Computed values

| compound | case | theory | remark | result |
|---|---|---|---|---|
| a-Si₃N₄ with 4.3 NH₂/nm² and 4.3 NH/nm² | reaction [C11H19O2]* + MoO2Cl2 → Cl* + [C11H19O2]MoO2Cl at a full inhibitor layer of 2,2,6,6-tetramethyl-3,5-heptanedione (enol) (bound by Hthd + NH2* → C11H19O2* + NH3; 1.7 per nm²), 1.16 nm² surface unit cell | HSE06-D3(BJ)//r2SCAN+rVV10 | not checked against measurements; from a constrained structure, not a true saddle; its edge-sharing tetrahedra may be unusually reactive; one patch of a glass that a learned potential made; the slab has a lower form | transition-state energy (relative to the separated reactants) 2.91 eV; activation barrier (from the adsorbed state) 3.38 eV |
| one Mo atom on a perfect, vacancy-free 1H-WSe₂ ML sheet (freestanding) | at the site with the largest binding energy | r2SCAN+rVV10 | a lower state that displaces an atom of the sheet isn't counted | distance from the sheet's mid-plane 0.00 Å; Bader charge of Mo 0.85 e; Hirshfeld moment of Mo 0.00 μB; net spin moment 0 μB; shortest Mo-Se distance 2.50 Å; shortest Mo-W distance 2.53 Å |
| gas-phase dissociation SnCl4(OMe2)⁻ (in loosely held pieces) → SnCl4⁻ + Me2O | - | ωB97M-V//ωB97X-D3(BJ) | not checked against measurements | dissociation energy at 0 K 0.25 eV |
| OH-terminated amorphous SiO₂ (4.1 OH nm⁻²) | MoO2Cl2 adsorbed on a full inhibitor layer of pyridine (bound by pyridine → pyridine*; 2.1 per nm²), less one molecule per cell,, 1.45 nm² surface unit cell | transition-state theory on optB88-vdW//r2SCAN+rVV10 | not checked against measurements; one patch of a glass that a learned potential made; the slab has a lower form; with estimated vibrations | Arrhenius activation energy of molecular desorption (400 °C) 1.06 eV; log10 of the rate constant of molecular desorption in s⁻¹ (250 °C) 7.0; log10 of the rate constant of molecular desorption in s⁻¹ (400 °C) 9.4; log10 of the rate constant of molecular desorption in s⁻¹ (550 °C) 10.8 |